Computed values

PHSF2 [P2_1/c, No. 14] / r²SCAN+rVV10 / heat of formation: -1.5 eV per atom
strontium gallium oxide Sr3Ga2O6 [R-3, No. 148] / DFT-r2SCAN / heat of formation: -2.6 eV per atom
Ti3PdZn2 [P4mm] / DFT-r2SCAN / heat of formation: -0.4 eV per atom
Ac-Ir-Sn compound Ac2Ir3Sn5 [Ibam, No. 72] / DFT-r2SCAN / heat of formation: -0.7 eV per atom
NaCl-type SrS / DFT-HSE06 / heat of formation: -2.3 eV per atom; vs lab value: formation enthalpy = -452.3 kJ/mol, or -2.344 eV/atom (298 K)
Mg18Hg17SnS36 [C2] / r²SCANh / heat of formation: -0.9 eV per atom
CdAl4As4S [Cm] / r²SCAN+rVV10 / heat of formation: -0.7 eV per atom
indium vanadium oxide In2V2O7 [C2/m, No. 12] / r²SCAN+U / heat of formation: -2.2 eV per atom
ordered Cd0.75Zn0.25Te [I-42m, No. 121] / r²SCAN+rVV10 / heat of formation: -0.5 eV per atom
cesium lithium scandium chloride Cs2LiScCl6 [Fm-3m, No. 225] / r²SCAN+rVV10 / heat of formation: -2.5 eV per atom
barium ruthenium antimonide BaRu2Sb2 [I4/mmm, No. 139] / DFT-r2SCAN / heat of formation: -0.5 eV per atom
Sc5Ge2Sb2 [Cmce, No. 64] / DFT-r2SCAN / heat of formation: -1.0 eV per atom
zinc beryllium oxide ZnBeO2 [I-42d, No. 122] / DFT-HSE06 / heat of formation: -2.1 eV per atom
Sc4TiN4 [I4/m] / r²SCAN+rVV10 / heat of formation: -1.9 eV per atom
iron rhodium selenide Fe7RhSe16 [R-3, No. 148] / DFT-r2SCAN / heat of formation: -0.3 eV per atom
MnV2TeO7 [P-1, No. 2] / DFT-r2SCAN / heat of formation: -2.1 eV per atom
Pb15ZnO16 [Cm] / HSE06+D3 / heat of formation: -1.0 eV per atom
bismuth scandium indium selenide BiSc7In8Se16 [C2/m, No. 12] / DFT-r2SCAN / heat of formation: -1.2 eV per atom
thallium cadmium telluride Tl2CdTe2 [Ibam, No. 72] / DFT-r2SCAN / heat of formation: -0.4 eV per atom
Cu2As [P4/nmm] / DFT-r2SCAN / heat of formation: 0.0 eV per atom
MgH2 [Pbca] / DFT-r2SCAN / heat of formation: -0.2 eV per atom; vs lab value: MgH2 (P42/mnm): formation enthalpy = -75.3 kJ/mol (298.15 K)
NaH8BC4O4 [C2/c] / r²SCAN+rVV10 / heat of formation: -0.8 eV per atom
tantalum gallium carbide Ta3GaC2 [P6_3/mmc, No. 194] / DFT-r2SCAN / heat of formation: -0.6 eV per atom
ordered Hg0.0625Cd0.4375Zn0.5Se0.5S0.5 [P1, No. 1] / DFT-r2SCAN / heat of formation: -0.8 eV per atom
strontium aluminum arsenide Sr3AlAs3 [Cmce, No. 64] / DFT-r2SCAN / heat of formation: -1.3 eV per atom
Tb-Cu-Ag compound TbCu4Ag [F-43m, No. 216] / DFT-r2SCAN / heat of formation: -0.2 eV per atom
LaZrSb [P4/nmm] / DFT-r2SCAN / heat of formation: -1.0 eV per atom
ZnAlAsSe [R3m, No. 160] / r²SCAN+rVV10 / heat of formation: -0.7 eV per atom
Sc2TeS2 [Immm, No. 71] / r²SCAN+rVV10 / heat of formation: -1.9 eV per atom
Sc4Nb4(PO4)8(SO4)3(SeO4) [P1, No. 1] / r²SCANh / heat of formation: -2.5 eV per atom
scandium titanium tantalum boride Sc8Ti9TaB36 [R-3m, No. 166] / DFT-r2SCAN / heat of formation: -1.0 eV per atom
Bi3Al5O12 [Ia-3d] / PBE0 / heat of formation: -2.4 eV per atom